First-principles data

When the (010) surface of HfNb2MoC4 (space group C2/m) (7.9 Å film) is calculated with optB88-vdW, the average DOS within approximately ±0.2 eV of the Fermi level is 0.529 states/eV per atom. When Mn2AlSi (space group I4/mmm) is calculated with r²SCAN+rVV10, the average DOS within approximately ±0.2 eV of the Fermi level is 0.418 states/eV per atom, the average vF is 4.965 10⁵ m/s, the electron spin polarization in an energy window around EF is -33.40 % and the largest local spin magnetic moment μ_spin is 2.515 Bohr magnetons. When the tetragonal Mg2Ru2Sn(100) surface (space group P4/mbm) (t_film = 13.2 Å) is calculated with SG4, the average DOS within approximately ±0.2 eV of the Fermi level is 0.954 states/eV per atom. We ran r2SCAN on TaW5 (space group C2/m) and found that its average DOS within approximately ±0.2 eV of the Fermi level is 0.346 states/eV per atom. We ran BEEF-vdW on the tetragonal PdZn8(110) surface (space group I4/mmm) (t_film = 11.5 Å) and found that its average DOS within approximately ±0.2 eV of the Fermi level is 0.326 states/eV per atom. We ran HSE03 on tetragonal Fe5Pt4Pd (space group P4/mmm) and found that its average DOS within approximately ±0.2 eV of the Fermi level is 0.456 states/eV per atom, its electron spin polarization in an energy window around EF is -52.99 % and its largest local spin magnetic moment μ_spin is 3.482 Bohr magnetons. When orthorhombic Sc3NiZn2 (space group Cmmm) is calculated with N12, the average DOS within approximately ±0.2 eV of the Fermi level is 0.747 states/eV per atom. We ran r²SCAN+SOC on the rhombohedral BaRh2Zn(11-20) surface (space group R3m) (t_film = 8.7 Å) and found that its average DOS within approximately ±0.2 eV of the Fermi level is 0.963 states/eV per atom. When the (100) surface of LaPtGe3 (space group I4mm) (4.5 Å film) is calculated with r²SCAN+SOC, the average DOS within approximately ±0.2 eV of the Fermi level is 0.436 states/eV per atom. When the tetragonal CaAu2Si2(100) surface (space group I4/mmm) (t_film = 10.8 Å) is calculated with PBEsol+D3(BJ), the average DOS within approximately ±0.2 eV of the Fermi level is 0.397 states/eV per atom. We ran LDA on a sheet of Hf2ZrTiTe8 (space group C2/m) (1 layer) and found that its average DOS within approximately ±0.2 eV of the Fermi level is 0.329 states/eV per atom. When the cubic molybdenum(001) surface (space group Pm-3n) (t_film = 5.6 Å) is calculated with LDA, the average DOS within approximately ±0.2 eV of the Fermi level is 1.440 states/eV per atom. We ran rev-vdW-DF2 on IrCuAl2 (space group Cmme) and found that its average DOS within approximately ±0.2 eV of the Fermi level is 0.082 states/eV per atom. When the orthorhombic HfTi2C(100) surface (space group Cmmm) (t_film = 9.2 Å) is calculated with mBEEF, the average DOS within approximately ±0.2 eV of the Fermi level is 0.981 states/eV per atom. We ran r2SCAN on the (11-20) surface of AgCuZn2 (space group R-3m) (5.5 Å film) (remark: doubtful) and found that its average DOS within approximately ±0.2 eV of the Fermi level is 0.307 states/eV per atom. When NbCo3Al2 (space group P4/mmm) is calculated with r2SCAN, the average DOS within approximately ±0.2 eV of the Fermi level is 0.455 states/eV per atom. We ran r²SCAN+rVV10 on the (0001) surface of Ni3Fe (space group P63/mmc) (6.0 Å film) and found that its average DOS within approximately ±0.2 eV of the Fermi level is 0.714 states/eV per atom and its largest local spin magnetic moment μ_spin is 3.247 Bohr magnetons. When the (110) surface of Ta3W2Ru (space group P4/mmm) (6.8 Å film) is calculated with PBEsol, the average DOS within approximately ±0.2 eV of the Fermi level is 1.065 states/eV per atom. When orthorhombic MoPt2 (space group Immm) is calculated with r²SCAN+rVV10, the average DOS within approximately ±0.2 eV of the Fermi level is 0.603 states/eV per atom and the average vF is 5.383 10⁵ m/s. We ran HSE06 on the (001) surface of BaIn4Ge2 (space group P42/mnm) (6.7 Å film) and found that its average DOS within approximately ±0.2 eV of the Fermi level is 0.339 states/eV per atom. We ran r²SCAN+rVV10 on Ni3P (space group Cmcm) and found that its average DOS within approximately ±0.2 eV of the Fermi level is 0.405 states/eV per atom. When the tetragonal Mg3IrAu2(110) surface (space group P4/mmm) (t_film = 6.6 Å) is calculated with r2SCAN (remark: doubtful), the average DOS within approximately ±0.2 eV of the Fermi level is 0.332 states/eV per atom. When the (110) surface of Ta3Ni2 (space group I4/mmm) (4.5 Å film) is calculated with r²SCAN+rVV10, the average DOS within approximately ±0.2 eV of the Fermi level is 1.161 states/eV per atom. We ran r2SCAN on the (110) surface of OsAl (space group Pm-3m) (12.7 Å film) and found that its average DOS within approximately ±0.2 eV of the Fermi level is 0.799 states/eV per atom.